Calculated properties

Calculations on the (100) surface of SrYGa4 (I-4m2) (6.3 Å film) with HSE06 yield an electronic density of states near the Fermi level (within about 0.2 eV) of 0.561 states/eV per atom. Calculations on Sr5Ga9 (R-3m) with r2SCAN yield an electronic density of states near the Fermi level (within about 0.4 eV) of 0.360 states/eV per atom. Calculations on a neutral Zn interstitial in Be2Zn5S4Se3 (R3m) (56-atom cell) with PBEsol (remark: doubtful) yield a total spin magnetic moment of the cell of 0.196 Bohr magnetons and a maximum site-projected spin moment of 0.045 Bohr magnetons. With PBEsol, we obtain for monoclinic Pd₅Se₂ (C2/c) a mean atomic volume of 16 Å³ per atom. With LDA, we obtain for neutral antisite Ge on the Sn sublattice in orthorhombic Sn₂Ge₃Si₃ (Amm2) (32-atom cell, chemical potentials of the pure elements) (remark: doubtful: it includes the strain energy of another functional's geometry) a formation enthalpy of -0.2 eV. With vdW-DF2, we obtain for Sc6P3As2Sb (C2/m) an electronic density of states near the Fermi level (within about 0.4 eV) of 0.166 states/eV per atom. With r²SCAN+SOC, we obtain for a substitutional Ga impurity at the Zn site in tetragonal Ir₃Zn (I4/mmm) (sublattice concentration 1/8) an electronic density of states near the Fermi level (within about 0.4 eV) of 0.581 states/eV per atom. With r2SCAN, we obtain for a substitutional Hg impurity at the Ag site in rhombohedral Mg₄PdAg₂ (R3̄m) (sublattice concentration 1/8) a substitutional energy of -0.3 eV. Calculations on the (001) facet of tetragonal PtNiSi (P4/nmm) (film thickness 12.0 Å) with LDA (remark: doubtful: it includes the strain energy of another functional's geometry) yield a surface energy of 2.1 J m⁻². With PBEsol, we obtain for the (100) facet of tetragonal CeTiGe (I4/mmm) (film thickness 8.0 Å) a mean nearest-neighbor separation of 2.747 Å, a slab thickness between the outermost nuclei of 6.507 Å and a min. internuclear distance of 2.593 Å. With HSE06, we obtain for the (100) facet of tetragonal Ba₄SbTe₂Cl (I4/mmm) (film thickness 13.7 Å) a mean nearest-neighbor separation of 3.377 Å, a slab thickness between the outermost nuclei of 10.64 Å and a min. internuclear distance of 3.239 Å. With HISS, we obtain for the (110) facet of tetragonal Mn₂AlSi (P4/mmm) (film thickness 6.1 Å) a work function φ of 4.4 eV.